First-principles data

crystal; symmetry; method; E_f [eV atom⁻¹]
ordered MoReS₂.₅Te₁.₅; P3m1, trigonal; r2SCAN+D3(BJ); -0.44